[BLYP] SnWS₄, freestanding sheet (remark: doubtful): density of states within about 0.4 eV of the Fermi level = 0.423 states/eV per atom
[LDA] Ni2V2O7 (space group C2/m): largest spin moment on one atom = 1.485 μB
[MACE-MPA-0 (machine-learned potential)] Rh₂Co₃Ru₃ (space group Pmm2, No. 25): volume = 12.9 Å³/atom
[r2SCAN] Ca3Mg2Al7, (100) film, about 14 Å thick (on the ordered crystal's own axes), with Ga for the outermost Al (remark: doubtful: a label or description may not fit the structure that was computed): work function = 3.38 eV
[PET-OMat-S (machine-learned potential)] ZnPtCe (space group Pnma, No. 62): shear modulus (Hill average) = 24.47 GPa, Young's modulus (Hill average) = 67.40 GPa, Poisson's ratio (Hill average) = 0.377, longitudinal speed of sound in a polycrystal = 3.381 km/s, transverse speed of sound in a polycrystal = 1.502 km/s, elastic Debye temperature = 184.6 K
[r2SCAN+D3(BJ)] Hf2O (space group Pnnm), (010) surface, 8.5 Å film: work function = 4.03 eV
[PBEsol] AlAgS₂ (space group P3m1, No. 156), Te(Al) center, 11.1% Te substitution: lattice constant a = 3.558 Å, lattice constant c = 6.723 Å, mean distance from the doped site to its 6 nearest neighbours = 2.679 Å, change in volume per atom = 3.093 %
[HSE06] TlLu₂F₇ (space group Cmmm, No. 65): volume = 16.8 Å³/atom
[BEEF-vdW] Cr₂HgO₄ (space group I4₁/amd, No. 141), neutral V(Hg) center, vs. pure elements, 28 atoms/cell (remark: doubtful: it includes the strain energy of another functional's geometry): defect formation energy = 0.18 eV
[HSE06] Au₃ZnPt₈Ni₈Sc₄ (space group Fmm2, No. 42): calculated band gap = 0.00 eV
[r2SCAN] Cu₃TiO₄ (space group Cm, No. 8): shortest distance between two atoms = 1.805 Å
[r2SCAN] Zn₃Ag₉La (space group P1̄, No. 2), Pb(Ag) center (10-fold site), substitution level 1/18: lattice constant a = 5.300 Å, lattice constant b = 7.072 Å, lattice constant c = 7.280 Å, mean distance from the doped site to its 10 nearest neighbours = 2.924 Å, change in volume per atom = 2.425 %
[SCAN+rVV10] TaAu5 (space group C2/m), (100) surface, 11.9 Å film: density of states within about 0.2 eV of the Fermi level = 0.377 states/eV per atom
[EV93] Ga5Al3Se7S (space group P3m1), P substituting for Se (site 3 of 7), 14.3% P (remark: doubtful): net spin moment of the cell = 0.225 μB, largest spin moment on one atom = 0.063 μB
[PET-OMat-S (machine-learned potential)] Al₃Ga₃PAs₅ (space group Pmm2, No. 25), neutral V(Ga) center (next to 3 As and 1 P), vs. pure elements, 24 atoms/cell: defect formation energy = 3.60 eV
[r2SCAN] V5Al2 (space group C2/m): lattice constant a = 9.227 Å, lattice constant b = 3.170 Å, lattice constant c = 6.689 Å, density = 5.285 g/cm³, mean distance to the nearest neighbour = 2.548 Å, β of the conventional cell = 97.50 °